DFT results

In experiments on SiC (phase not stated), the ionisation energy is 6.5 eV (approximate value) and the electron affinity is 4 eV.
Q: What does HSE06, as a correction to r2SCAN+rVV10 give for 10H-carborundum (11-20) (space group P3m1)?
A: The E_vac − E_VBM (HSE06) is 6.29 eV and the electron affinity χ calculated with HSE06 is 3.03 eV.

Q: What does HSE06, as a correction to r2SCAN+rVV10 give for K2MgZnAs2 (1 0 0) (space group P-4m2) (remark: about 0.3 eV more on a face of like energy)?
A: The E_vac − E_VBM (HSE06) is 3.29 eV and the electron affinity χ calculated with HSE06 is 1.78 eV.

Task: estimate the HSE06, as a correction to r2SCAN+rVV10 result for InAlP2 (1 0 0) (space group P-4m2).
Answer: E_vac − E_VBM (HSE06) 5.82 eV and E_vac − E_CBM (HSE06, most stable face) 3.56 eV

Task: estimate the HSE06, as a correction to r2SCAN+rVV10 result for BaZn3O4 (1 0 0) (space group P21/m).
Answer: E_vac − E_VBM (HSE06) 3.78 eV and electron affinity χ calculated with HSE06 0.48 eV

Q: What does HSE06, as a correction to r2SCAN+rVV10 give for the (-211) surface of Ca4MgSn5F30 (space group P-1) (against: CdTe)?
A: The E_vac − E_VBM (HSE06) is 11.45 eV and the electron affinity χ calculated with HSE06 is 3.78 eV.

Task: estimate the HSE06, as a correction to r2SCAN result for the (110) surface of LaPO4 (space group P21/c) (against: GaN).
Answer: E_vac − E_VBM (HSE06) 8.27 eV and electron affinity χ calculated with HSE06 0.78 eV

Q: What does HSE06, as a correction to r2SCAN+rVV10 give for CsGaSi3P4 (0 0 1) (space group P21/m)?
A: The E_vac − E_VBM (HSE06) is 1.79 eV and the electron affinity χ calculated with HSE06 is -0.31 eV.

Task: estimate the HSE06, as a correction to r2SCAN+rVV10 result for Cs3K(TeO3)2 (01-11) (space group P321) (against: Si) (remark: about 0.6 eV more on a face of like energy).
Answer: E_vac − E_VBM (HSE06) 4.91 eV and electron affinity χ calculated with HSE06 0.20 eV